Computed values

* CaLi2Cl2Br2 (space group Cmmm, no. 65): r2SCAN calculated bandgap energy 5.39 eV
* Zn3Ir3Mg2 (space group Amm2, no. 38): r2SCAN ΔEf -0.30 eV/atom
* Cd2Cs2BrCl5 (space group Cm, no. 8): HSE06 calculated bandgap energy 4.33 eV
* Si3Sb4 (space group Fd-3m, no. 227): HSE06 average DOS within approximately ±0.4 eV of the Fermi level 0.510 states/eV per atom